{"formula": "gaseous CoCp(N2)", "case": "name: (cyclopentadienyl)(dinitrogen)cobalt", "xc": "binary-encounter-Bethe (BEB) theory on Hartree-Fock orbitals with an ωB97M-V threshold", "remark": "not checked against measurements", "k_iz (Maxwellian, T_e = 2 eV) [m³/s]": 9.6e-16}